Simulation summary

Crystal	Theory	E_rel (start = 0) [eV]
Si with 1 Cu, 2 H and 1 extra Si added (charge state +1, configuration 165933)	PBEsol	-1.89